According to revM06, In₅As₄Sb (#82) (+1.2% [001]/[110] shear strain) (remark: doubtful: the step to a band edge, which was taken from another method's bands, may not hold here) has a theoretical smallest valence-to-conduction band gap at the same k-point of 1.534 eV. According to DFT (r2SCAN), SrSiAsP (#24) (remark: doubtful) has a conduction-band effective mass of 0.40 mₑ. According to WC, WRu₂Ga (#123) has an electronic density of states near the Fermi level (within about 0.2 eV) of 0.632 states/eV per atom and a mean Fermi speed of 4.714 10⁵ m/s. At the DFT (r2SCAN) level, MgCd₃STe₃ (#38) shows a crystal density of 5.008 g/cc, an average distance from each atom to its closest neighbor of 2.673 Å, a lattice parameter along the a axis of 4.505 Å, a lattice constant b of 9.007 Å, a c-axis length of 12.69 Å and an average Cd-site bond length (4 nearest neighbors) of 2.762 Å. At the DFT (PBEsol) level, TaMo₅Pt₂ (#115) (remark: without LO-TO splitting) shows a maximum zone-center phonon frequency (no LO-TO splitting) of 295 1/cm. At the PET-MAD-S 1.6 (machine-learned potential) level, LaAgTe (#129) (ε_[100] = -0.75%, uniaxial) shows an atomic volume of 30.0 Å³/atom. At the rSCAN level, PdCd (#51) (using the PdAg cell parameters) shows an electronic density of states near the Fermi level (within about 0.4 eV) of 0.267 states/eV per atom. At the DFT (LDA) level, MnTe (manganese telluride) (#36) (ε_biax = -1.2% in the (100) plane) shows a net spin moment of 0.00 μ_B/atom. At the DFT (PBEsol) level, Li₂HgSiS₃Se (#8) shows a lowest optical-branch frequency at the BZ center (negative for an imaginary mode) of 46.84 1/cm, an orientationally averaged electronic relative permittivity ε_r,∞ of 6.019 and a long-wavelength index of refraction (isotropic average) of 2.453. According to PET-OMAD-S (machine-learned potential), Ba₂AuP (#160) has a formation energy from the elements of -0.80 eV per atom. At the MS-PBEl level, AuCuZnAl (#99) shows an atomic volume of 14.2 Å³/atom. At the rSCAN level, NiAu₃In₈ (#221) shows an electronic density of states near the Fermi level (within about 0.4 eV) of 0.351 states/eV per atom. According to MACE-MPA-0 (machine-learned potential), AgIn5 (P4/mmm) (remark: without LO-TO splitting) has a maximum zone-center phonon frequency (no LO-TO splitting) of 106 1/cm. According to DFT (PBEsol), Rb2Ga2SiGe (P-6m2) has a formation energy from the elements of -0.13 eV per atom. According to hybrid DFT (HSE06), Ba₂AgO₃ (#71) has an atomic volume of 18.1 Å³/atom. According to MS-B86bl, BaPb₃Ga₄O₁₀ (#1) has a conduction-band effective mass of 0.91 mₑ. According to MACE-MPA-0 (machine-learned potential), LiAgSO₄ (#82) (remark: without LO-TO splitting) has a maximum zone-center phonon frequency (no LO-TO splitting) of 1010 1/cm. At the HISS+SOC level, In₃Ga (#221) (remark: doubtful: differences from other cells or methods may come from unequal k-meshes, smearings or other settings) shows an electronic density of states near the Fermi level (within about 0.2 eV) of 0.403 states/eV per atom and a mean Fermi speed of 12.88 10⁵ m/s. At the DFT (r2SCAN) level, TiMnGa (#107) shows a c33 of 227.4 GPa, a c44 of 104.2 GPa, a Poisson's ratio ν_H in the Hill approximation of 0.271, a longitudinal sound velocity v_l (polycrystalline) of 6.437 km/s, a polycrystalline shear wave velocity of 3.607 km/s and a Debye temperature from elastic constants of 501.5 K. At the PBEsol+DMFT level, Li₂PdO₂ (#71) shows a maximum PM-phase persistent d-shell moment of 0.014 μ_B and a max. instantaneous d moment of 0.797 μ_B. According to DFT (PBEsol), LaPd2Al (P63/mmc) has an atomic volume of 20.1 Å³/atom. According to SCAN, SrThBr6 (R-3) (+2% biaxial strain in the (0001) plane) has a theoretical smallest valence-to-conduction band gap at the same k-point of 4.438 eV. At the evGW0@r²SCAN level, Ag₂SnCdCl₆ (#146) shows a theoretical E_g of 4.52 eV. According to DFT (PBEsol), K2CuIrH6 (P-3m1) (+1% biaxial strain in the (0001) plane) has an atomic volume of 13.9 Å³/atom.